Computed values

[ωB97M-V//ωB97X-D3(BJ)] gaseous WClBr2⁻, anion of: dibromochlorotungsten: ground-state 2S + 1 value = 5
[ωB97M-V//ωB97X-D3(BJ)] gaseous P(SH)⁺, cation of: (sulfanyl)phosphorus: ground-state 2S + 1 value = 2
[ωB97M-V//ωB97X-D3(BJ)] gaseous RuClBr2, name: dibromochlororuthenium: ground-state 2S + 1 value = 4
[ωB97M-V//PBE0-D3(BJ)] gaseous LaF (remark: spin-contaminated): spin multiplicity of the lowest-energy spin state = 1